Simulation summary

An N atom (in C4H13N2Sn; bonded to 2 C and Sn; accepting an H bond from O; one of 2 alike) of the adsorbed product of the step O-Sn(NMe2)3* → O-SnH(NMe2)2* + MeN=CH2 (earlier: Sn(NMe2)4 binds at O-H and loses NMe2 as HNMe2) on α-cristobalite SiO2(101) with 4.9 single silanols per nm² (coverage 0.61 per nm²) was studied in r2SCAN ΔSCF on r2SCAN+rVV10 geometries (remark: not checked against measurements; the product may have lower forms), where its core-level N 1s binding-energy shift (relative to N bonded to 2 C and Sn in gaseous Sn(NMe2)4) equals 1.11 eV, its initial-state part of the N 1s shift (relative to N bonded to 2 C and Sn in gaseous Sn(NMe2)4) equals 1.69 eV and its final-state (screening) part of the N 1s shift (relative to N bonded to 2 C and Sn in gaseous Sn(NMe2)4) equals -0.58 eV.

Within PBEsol ΔSCF on r2SCAN geometries, a defect pair of hydrogen at an interstitial site and boron substituting for silicon in beta-Si$_3$N$_4$ (charge 0, atom: N with 3 Si at 1.75 Å, 2.0 Å from the defect) (remark: such values missed their lab check) is found to have a core-level N 1s binding-energy shift (relative to the same site in the perfect crystal) of 0.19 eV and a core-level N 1s binding-energy shift (relative to the mean over N's sites in the perfect crystal) of -0.10 eV.

An N atom (bonded to 2 H and N, and to Ti of the surface) of intact adsorbed N2H4 on bare TiSi$_2$ (001) substrate (C54 phase) (coverage = 0.64/nm2) was studied in RPBE ΔSCF on r2SCAN+rVV10 geometries (remark: not checked against measurements; the thin slab distorts; the surface is metastable, as it has a lower form), where its core-level N 1s binding-energy shift (relative to N bonded to 2 H and N in gaseous N2H4, after adding the adsorbate-free surface's work function) equals -1.21 eV.

An N atom (bonded to 2 H and C, and to Hf of the surface; donating an H bond to O) of intact adsorbed aniline on hydroxyl-covered monoclinic HfO$_2$($\bar{1}$11) with OH densities of 2.3 nm⁻² (terminal) and 2.3 nm⁻² (bridging) (coverage = 0.76/nm2) was studied in HSE06 ΔSCF on r2SCAN+rVV10 geometries (remark: not checked against measurements), where its core-level N 1s binding-energy shift (relative to N bonded to 2 H and C in gaseous aniline) equals -0.40 eV.

An N atom (bonded to 2 C and Si, and to Al of the surface) of intact adsorbed SiH3(NEt2) on pristine NiAl(110) (coverage = 1.08/nm2) was studied in RPBE ΔSCF on r2SCAN+rVV10 geometries (remark: not checked against measurements), where its core-level N 1s binding-energy shift (relative to N bonded to 2 C and Si in gaseous SiH3(NEt2), after adding the adsorbate-free surface's work function) equals -0.23 eV.

Within PBEsol ΔSCF on r2SCAN geometries, a defect pair of a substitutional nitrogen atom and a substitutional nitrogen atom in cubic diamond (C) (charge 0, atom: N with 3 C at 1.44 to 1.45 Å, part of the defect) (remark: such values missed their lab check) is found to have a core-level N 1s binding-energy shift (relative to N on C's site at charge +1) of -4.17 eV.

Within RPBE ΔSCF on r2SCAN+rVV10 geometries, an N atom (bonded to 2 C and Zr, and to Ru of the surface; one of 2 alike) of intact adsorbed Zr(NMe2)4 on Ru(0001)-(2×2) with 0.25 ML of O in hcp sites (coverage = 0.99/nm2) (remark: not checked against measurements) is found to have a core-level N 1s binding-energy shift (relative to N bonded to 2 C and Zr in gaseous Zr(NMe2)4, after adding the adsorbate-free surface's work function) of -0.18 eV.

Within PBEsol ΔSCF on r2SCAN+rVV10 geometries, an N atom (bonded to 2 H and N, and to Si of the surface) of intact adsorbed N2H4 on clean Si(100)-p(2×2) with buckled dimers (coverage = 0.85/nm2) (remark: not checked against measurements; at best metastable, as a reacted form is lower) is found to have a core-level N 1s binding-energy shift (relative to N bonded to 2 H and N in gaseous N2H4) of 0.99 eV.

Within PBEsol ΔSCF on r2SCAN+rVV10 geometries, an N atom (bonded to 3 C; one of 2 alike) of intact adsorbed 1,3-dimethylimidazol-2-ylidene on 0.5 ML O(3-fold hollow)/Mo(110)-(2×1) (coverage = 0.89/nm2) (remark: not checked against measurements) is found to have a core-level N 1s binding-energy shift (relative to N bonded to 3 C in gaseous IMe, after adding the adsorbate-free surface's work function) of -0.06 eV.

An N atom (in C8H27MoN4; bonded to 2 C and Mo) of reacted Mo(NMe2)4 (turned into C8H27MoN4 (with H3 from the slab, on O)) on (111) face of TiN with a full O adlayer, one-third H-capped, occupying the positions of the missing next N layer (coverage = 1.08/nm2) was studied in PBEsol ΔSCF on r2SCAN+rVV10 geometries (remark: not checked against measurements; an idealized termination; other products may be lower; the hole is probably overscreened in this small cell; a charge-transfer final state, so the main line may lie higher), where its core-level N 1s binding-energy shift (relative to N bonded to 2 C and Mo in gaseous Mo(NMe2)4, after adding the adsorbate-free surface's work function) equals -0.72 eV.

Within r2SCAN ΔSCF on r2SCAN+rVV10 geometries, an N atom (in C6H17N3Si; bonded to 2 C and Si, and to W of the surface; N-C 1.47 Å, N-Si 1.92 Å, N-surface W 2.20 Å) of reacted SiH(NMe2)3 (split into C6H18N3Si (on W) and H (on W)) on bare W(110) (coverage 0.88 per nm²) (remark: not checked against measurements; other products may be lower) is found to have a core-level N 1s binding-energy shift (relative to N bonded to 2 C and Si in gaseous SiH(NMe2)3, after adding the adsorbate-free surface's work function) of 0.22 eV, an initial-state part of the N 1s shift (relative to N bonded to 2 C and Si in gaseous SiH(NMe2)3, after adding the adsorbate-free surface's work function) of 3.11 eV and a final-state (screening) part of the N 1s shift (relative to N bonded to 2 C and Si in gaseous SiH(NMe2)3, after adding the adsorbate-free surface's work function) of -2.89 eV.

Within HSE06 ΔSCF on r2SCAN geometries, Zr on Al's site in wurtzite AlN in P63mc (charge +1, atom: N with 3 Al at 1.89 to 1.91 Å and 1 Zr at 2.04 Å, 2.0 Å from the defect) (remark: such values missed their lab check) is found to have a core-level N 1s binding-energy shift (relative to the perfect crystal) of 0.56 eV.